{"compound": "ZrAl2", "space_group": "Fddd", "method": "DFT (PBEsol)", "lowest optical phonon at the zone centre (negative if imaginary) [cm⁻¹]": -79.88}
{"compound": "CdZnGe₂O₆", "space_group": "R3, no. 146", "method": "MACE-MPA-0 (machine-learned potential)", "lowest optical phonon at the zone centre (negative if imaginary) [cm⁻¹]": 85.44}
{"compound": "CdI2-type hafnium disulfide", "method": "PET-MAD-S 1.6+D3(BJ) (machine-learned potential)", "lowest optical phonon at the zone centre (negative if imaginary) [cm⁻¹]": 170.8}
{"compound": "hexagonal lithium phosphide", "space_group": "P6₃/mmc, no. 194", "system": "+0.5% (112̄0) biaxial strain", "method": "MACE-MPA-0+D3(BJ) (machine-learned potential)", "lowest optical phonon at the zone centre (negative if imaginary) [cm⁻¹]": 131.1}
{"compound": "Sn₄C₃Ge", "space_group": "P4̄3m, no. 215", "method": "DFT-LDA", "lowest optical phonon at the zone centre (negative if imaginary) [cm⁻¹]": 104.0}
{"compound": "BeNi", "space_group": "Pm3̄m, no. 221", "system": "(001)-plane biaxial strain: +1.6%, cell clamped out of plane", "method": "DFT (PBEsol)", "lowest optical phonon at the zone centre (negative if imaginary) [cm⁻¹]": 474.0}
{"compound": "magnesium diboride (MgB₂)", "space_group": "P6/mmm, no. 191", "system": "at the lattice parameters of AlB₂", "method": "MACE-MPA-0 (machine-learned potential)", "lowest optical phonon at the zone centre (negative if imaginary) [cm⁻¹]": 422.9}
{"compound": "InAlP2", "space_group": "P-4m2", "system": "+1% uniaxial strain along [110]", "method": "DFT (PBE)", "lowest optical phonon at the zone centre (negative if imaginary) [cm⁻¹]": 101.7}